Computed values

hafnium tantalum niobium carbide Hf3TaNb2C6 [C2/m] by r2SCAN+SOC → computed band gap 0.0 eV
(001)-oriented intermetallic Mg5Pt2 surface [C2/c], thickness t = 11.2 Å by HSE (remark: doubtful: it includes the strain energy of another functional's geometry) → surface energy 1.3 J/m2
intermetallic CrRh7 [Fm-3m], neutral vacant Cr site, 32-atom host supercell by r²SCAN → mean outward shift of the defect site's first shell of neighbours -0.007 Å, largest shift of a host atom 0.007 Å
Mg2Zn2STe3 [Pm], P replacing S, 1-in-4 replacement by PBEsol+D3 → computed widest gap near the Fermi level 1.480 eV, computed gap between filled and empty levels 0.000 eV
zirconium titanium nitride Zr3Ti5N8 [F222], C replacing N (site 2 of 5), 1-in-16 replacement by GGA-PBEsol → density of states within about 0.4 eV of the Fermi level 0.401 states/eV per atom
D019 WCo3 [P63/mmc], Sn substituting for W, 1 in 6 by GGA-PBEsol (remark: doubtful) → net spin moment of the cell 1.602 μB, largest spin moment on one atom 0.126 μB
intermetallic Mg3Zr2 [R-3m], Hf replacing Zr, 1-in-14 replacement by AM05 → density of states within about 0.4 eV of the Fermi level 0.787 states/eV per atom
(110)-oriented intermetallic MgScRhPd surface [F-43m], thickness t = 8.9 Å by GGA-PBEsol (remark: doubtful) → density of states within about 0.2 eV of the Fermi level 0.482 states/eV per atom
ZrPtSSe3 [Pm], two-dimensional (2D) nanosheet, layer number N = 1 by r2SCAN+D3(BJ) → energy of formation -0.9 eV/atom
Cd4ZnSeTe4 [R3m], (11-20) surface, 8.9 Å film by HSE → ionization energy 5.9 eV
intermetallic LaSc2In3 [P4/mmm], Ti replacing Sc, 1-in-8 replacement by PBEsol+DMFT → largest lasting moment of a d shell in the paramagnet 0.549 μB, largest instantaneous moment of a d shell 1.775 μB
barium nickel fluoride BaNiF6 [R-3m], (11-20) facet, thickness t = 11.0 Å by HSE → computed band gap 3.9 eV
Ta2CSe2 [C2/m] by r2SCAN+D3(BJ)-ATM → density of states within about 0.4 eV of the Fermi level 0.216 states/eV per atom
intermetallic La3Ir3Ga2 [P21/m], neutral vacant Ir site (8-fold site), 32-atom host supercell, chemical potentials taken from the elemental phases by HSE (remark: doubtful: it includes the strain energy of another functional's geometry) → defect formation energy 1.3 eV
yttrium ruthenium iridium selenide Y8RuIrSe6 [Immm] by vdW-DF (remark: doubtful: it includes the strain energy of another functional's geometry) → energy of mixing from Y4IrSe3 and Y4RuSe3 in the Cmmm structure 1.293 meV/atom
intermetallic Ca3Mg3In2 [P-62m], neutral Mg-on-In antisite, 24-atom host supercell, chemical potentials taken from the elemental phases by r²SCAN → defect formation energy 1.1 eV
zinc aluminum telluride ZnAl2Te4 [P-42m], Ni replacing Al, 1-in-8 replacement by r²SCAN → computed widest gap near the Fermi level 1.295 eV, computed gap between filled and empty levels 0.239 eV
lanthanum scandium palladium germanide LaScPd10Ge4 [C2/m] by r2SCAN+rVV10 (remark: doubtful: it includes the strain energy of another functional's geometry) → energy of mixing from ScPd5Ge2 and LaPd5Ge2 in the Immm structure 3.385 meV/atom
intermetallic Sc3CoIn2 [P4/mmm], neutral native Co interstitial, 24-atom host supercell by GGA-PBEsol → density of states within about 0.4 eV of the Fermi level 0.614 states/eV per atom, spin polarisation near the Fermi level -1.37 %, net spin moment of the cell 2.059 μB, largest spin moment on one atom 0.818 μB
As4S3Te3 [Cm], two-dimensional (2D) nanosheet, layer number N = 1 by PET-OMAD-S+D3(BJ) (machine-learned potential) → cleavage energy 0.7 J/m2
niobium gold carbide Nb2AuC [R3m], (11-20) facet, thickness t = 4.7 Å by BLYP (remark: doubtful: it includes the strain energy of another functional's geometry) → surface energy 1.7 J/m2
(110)-oriented intermetallic MgGa5 surface [C2/m], thickness t = 11.0 Å by HSE (remark: doubtful: it includes the strain energy of another functional's geometry) → surface energy 0.6 J/m2
Mn4GeS8 [R-3m], neutral vacant Mn site (site 1 of 2), 26-atom host supercell by r2SCAN+rVV10 → density of states within about 0.4 eV of the Fermi level 0.266 states/eV per atom, spin polarisation near the Fermi level 48.56 %, net spin moment of the cell 21.31 μB, largest spin moment on one atom 4.085 μB
YAgS2 [C2], (100) surface, 10.0 Å film by r2SCAN+D3(BJ)-ATM → ionization energy 6.3 eV